HSE06 gives trigonal Ag3RbS2 (P-3m1, No. 164) a calculated minimum vertical gap between the valence and conduction bands of 3.09 eV.
r²SCAN predicts that monoclinic TiBaO3 (C2, No. 5) has a calculated minimum vertical gap between the valence and conduction bands of 2.47 eV. When TiBaO3 (tetragonal, P4mm) is measured, the smallest direct gap is 3.13 eV (single crystal, 298 K, from k^2 extrapolation, optical absorption edge).
HSE06 gives triclinic Hg2O (P-1, No. 2) a calculated minimum vertical gap between the valence and conduction bands of 1.75 eV.
HSE06 gives monoclinic AlScLa2O6 (C2/m, No. 12) a calculated minimum vertical gap between the valence and conduction bands of 5.57 eV, a density of 6.17 g/cc and a decomposition energy (negative if stable) of 22 meV atom⁻¹.